DFT results

compound; space group; system; theory; remark; result
Pd7W; I4/mmm; Cu substituting for Pd (next to 8 Pd and 4 W), with 3.57% copper; hybrid DFT (HSE06); -; N(E) within ~0.4 eV of EF 0.561 states/eV per atom
Ti2PSb; P63/mmc; -; DFT (r2SCAN); -; N(E) within ~0.4 eV of EF 0.443 states/eV per atom
FeMnSi2; Fm-3m; -; optB86b-vdW; -; N(E) within ~0.4 eV of EF 0.744 states/eV per atom
GaNi14Ta; P4/mmm; Mn substituting for Ni (site 1 of 5), 1 in every 28 substituted; DFT (PBEsol); -; "N(E) within ~0.4 eV of EF 1.265 states/eV per atom; spin polarisation near the Fermi level -25.71 %; net magnetic moment of the simulation cell (spin only) 10.91 μ_B; maximum spin magnetic moment on a single atom 3.088 μ_B"
Al6Zn2Fe; P31m; -; DFT (PBEsol); -; N(E) within ~0.4 eV of EF 0.432 states/eV per atom
Au4Ni3; I4/mmm; -; optPBE-vdW; -; "N(E) within ~0.4 eV of EF 1.176 states/eV per atom; spin polarisation near the Fermi level -24.09 %; maximum spin magnetic moment on a single atom 0.467 μ_B"
B2 MnNi; -; Zn substituting for Mn, with 6.25% zinc; DFT (PBEsol); -; "N(E) within ~0.4 eV of EF 0.783 states/eV per atom; spin polarisation near the Fermi level -39.03 %; net magnetic moment of the simulation cell (spin only) 64.34 μ_B; maximum spin magnetic moment on a single atom 3.420 μ_B"
Ni5GeAs; P4/mmm; -; DFT (PBEsol); -; N(E) within ~0.4 eV of EF 0.543 states/eV per atom
ordered Hf0.75Zr0.25Se1.75Te0.25; P3m1; neutral Se vacancy (site 5 of 7), 36-atom supercell; rev-vdW-DF2; -; N(E) within ~0.4 eV of EF 0.343 states/eV per atom
MoP2; Cmc21; Ag substituting for Mo, 25% Ag; DFT (PBEsol); -; N(E) within ~0.4 eV of EF 0.327 states/eV per atom
Bi2AuZr6; P31m; neutral interstitial H, 27-atom supercell; LDA (VWN); -; N(E) within ~0.4 eV of EF 0.730 states/eV per atom
CuAuLu2; Pmc21; -; hybrid DFT (HSE06); -; N(E) within ~0.4 eV of EF 0.551 states/eV per atom
Cu2AgNi; P4/mmm; -; DFT (r2SCAN); -; N(E) within ~0.4 eV of EF 0.628 states/eV per atom
NiNb2; I4/mcm; Zr substituting for Nb, 1 in every 16 substituted; DFT (r2SCAN); -; N(E) within ~0.4 eV of EF 0.999 states/eV per atom
Mo14TaZr; Cmmm; neutral interstitial He, 32-atom supercell; vdW-DF2; -; N(E) within ~0.4 eV of EF 0.605 states/eV per atom
Si6C; R3m; neutral Si vacancy (site 10 of 12), 42-atom supercell; DFT (r2SCAN); -; N(E) within ~0.4 eV of EF 0.178 states/eV per atom
YScSe2; P-3m1; neutral Se vacancy, 36-atom cell; DFT (r2SCAN); -; N(E) within ~0.4 eV of EF 0.638 states/eV per atom
Al6IrLa; P4/mmm; neutral Ir-on-La antisite, 32-atom supercell; vdW-DF-cx; -; N(E) within ~0.4 eV of EF 0.447 states/eV per atom
Al5NiPt3; P3m1; -; DFT (r2SCAN); -; N(E) within ~0.4 eV of EF 0.505 states/eV per atom
LaIr; P63/mmc; -; BEEF-vdW; -; N(E) within ~0.4 eV of EF 0.452 states/eV per atom
Ni6PdFe; P-6m2; Pt substituting for Ni (site 1 of 2), 1 in every 18 substituted; DFT (r2SCAN); -; "N(E) within ~0.4 eV of EF 1.012 states/eV per atom; spin polarisation near the Fermi level -70.22 %; net magnetic moment of the simulation cell (spin only) 23.25 μ_B; maximum spin magnetic moment on a single atom 3.267 μ_B"
In3RhMg12; P4/mmm; -; hybrid DFT (HSE06); -; N(E) within ~0.4 eV of EF 0.377 states/eV per atom
Ga2Co2V3; R-3m; -; BEEF-vdW; -; "N(E) within ~0.4 eV of EF 0.920 states/eV per atom; spin polarisation near the Fermi level 21.82 %; maximum spin magnetic moment on a single atom 0.777 μ_B"
2Ha-tantalum(IV) selenide; -; C substituting for Se, 1 in every 16 substituted; DFT-LDA; doubtful: the cells may differ in a second way, such as a distortion that only some of them made, so their differences needn't come from the stated change; N(E) within ~0.4 eV of EF 0.496 states/eV per atom